At the DFT (r2SCAN) level, NaBiZn2F8 (Cmmm) shows a per-atom electron population of the occupied F(2p) states of 5.7 and an occupied F 2p band center relative to the valence band maximum of -3.04 eV.
At the DFT (r2SCAN) level, Sr3Ga2O5Cl2 (P212121) shows a per-atom electron population of the occupied Cl(3p) states of 5.7 and an occupied Cl 3p band center relative to the valence band maximum of -1.82 eV.
At the r2SCAN+rVV10 level, La$_{6}$Ge$_{2}$AsTe$_{3}$ (C2/m, no. 12) shows a per-atom electron population of the occupied La(5d) states of 2.0, a per-atom electron population of the occupied La(4f) states of 0.2, a centroid of the occupied La 4f PDOS (E$_{F}$ = 0) of -1.86 eV, a per-atom electron population of the occupied Ge(4s) states of 1.4, a centroid of the occupied Ge 4s PDOS (E$_{F}$ = 0) of -7.53 eV and a per-atom electron population of the occupied Ge(4p) states of 3.1.
According to DFT (r2SCAN), type-IV clathrate silicon has a per-atom electron population of the occupied Si(3p) states of 2.8 and an occupied Si 3p band center relative to the valence band maximum of -2.89 eV.